Calculated properties

Formula & Space group & Case & Theory & Remark & Result \\
\hline
TaTi & Pmmn, No. 59 & - & HSE06 & - & DOS near E$_{F}$ (about ±0.4 eV) 0.967 states/eV per atom \\
Zr2SiGe3 & Amm2 & - & HSE06 & - & DOS near E$_{F}$ (about ±0.4 eV) 0.589 states/eV per atom \\
Tl$_{6}$Zr & Fm$\bar{3}$m, No. 225 & - & LDA & - & DOS near E$_{F}$ (about ±0.4 eV) 0.548 states/eV per atom \\
MoWAg2CuAl3 & P4mm & 1 + 1 superlattice & LDA & doubtful: the average over energy may be far from the value at the Fermi level itself, and can even change the other way & DOS near E$_{F}$ (about ±0.4 eV) 0.617 states/eV per atom \\
Al$_{4}$LaSc & F$\bar{4}$3m, No. 216 & SL with (m, n) = (1, 1) & WC & - & DOS near E$_{F}$ (about ±0.4 eV) 0.623 states/eV per atom \\
RuTa$_{2}$V & P4/mmm, No. 123 & - & r²SCAN & - & DOS near E$_{F}$ (about ±0.4 eV) 0.558 states/eV per atom \\
CaIrO3 & Cmcm & - & r²SCAN & - & DOS near E$_{F}$ (about ±0.4 eV) 0.306 states/eV per atom; maximum site-projected spin moment 0.512 μB \\
Al$_{2}$Cu$_{4}$MnZn & P4/mmm, No. 123 & - & vdW-DF-cx & - & DOS near E$_{F}$ (about ±0.4 eV) 0.380 states/eV per atom; spin polarisation in the vicinity of the Fermi level -19.20 %; maximum site-projected spin moment 3.045 μB \\
GeSiY & P6/mmm, No. 191 & SL with (m, n) = (4, 4) & HSE12s & - & DOS near E$_{F}$ (about ±0.4 eV) 0.452 states/eV per atom \\
Sc2NiPd & P4/mmm & 1 + 1 superlattice & WC+SOC & - & DOS near E$_{F}$ (about ±0.4 eV) 0.711 states/eV per atom \\
CaH$_{2}$Li$_{4}$P$_{2}$Pb & C2/m, No. 12 & SL with (m, n) = (2, 2) & r²SCAN & - & DOS near E$_{F}$ (about ±0.4 eV) 0.086 states/eV per atom \\
Al$_{4}$Rh & I4/m, No. 87 & - & r²SCAN & doubtful: the average over energy may be far from the value at the Fermi level itself, and can even change the other way & DOS near E$_{F}$ (about ±0.4 eV) 0.356 states/eV per atom \\